Calculated properties

Task: estimate the r²SCAN result for the (211) surface of L12 TiNi3 [Pm-3m] (no spin).
Answer: E_vac − EF 4.46 eV

Task: estimate the r²SCAN+rVV10 result for the tetragonal potassium sodium aluminum telluride KNaAl2Te4(110) surface [P4/mcc].
Answer: surface formation energy 0.27 J/m²

Task: estimate the G0W0@r²SCAN result for CrB-type GeY.
Answer: G0W0 electron lifetime at 2 eV 6.8 fs, electron inelastic mean free path λ at 2 eV in the G0W0 approximation 3.9 nm, electron inelastic mean free path λ at 5 eV in the G0W0 approximation 0.8 nm, quasihole lifetime at 2 eV from one-shot GW 8.0 fs and inelastic mean free path (IMFP) of 2 eV holes from G₀W₀ 2.3 nm

Q: What does r²SCAN+rVV10 give for tetragonal GeInNaSe4 [I-4]?
A: The K0 is 23 GPa.